Calculated properties

We ran ωB97M-V//r2SCAN+rVV10 on the reaction O-H* + HfI4 → O-HfI3* + HI at a full inhibitor layer of trimethoxy(propyl)silane (bound by Si(nPr)(OMe)3 + H* → SiC5H13O2* + CH4O; 2.8 per nm²) on amorphous SiO2 surface with an OH density of 4.1 nm⁻² (lateral cell area: 1.45 nm²) (remark: not checked against measurements; one patch of a glass that a learned potential made; the slab has a lower form) and found that its apparent activation energy relative to the separated reactants is 0.79 eV, its energy barrier with respect to the adsorbed state is 1.40 eV, its shift of the transition-state energy by the inhibitor, inhibited less uninhibited surface, each at its best site is 1.62 eV, its reaction energy with the products still adsorbed, referenced to the separated reactants is 0.83 eV and its reaction energy including product desorption, relative to the separated reactants is 0.28 eV.